Calculated properties

At the r²SCAN+rVV10 level, ordered Mg$_{0.5}$Cd$_{0.5}$Te(1 0 0) [No. 26] (top layer MgTe, then CdTe, from the bulk band edges) shows an electron affinity of 3.7 eV. According to r²SCAN with HSE06 band edges, Li on Mg's site in La3MgAlS7 [P63] (remark: further charges may be stable) has a unpaired electrons (charge 0) of 1 and a unpaired electrons (charge -1) of 0.00.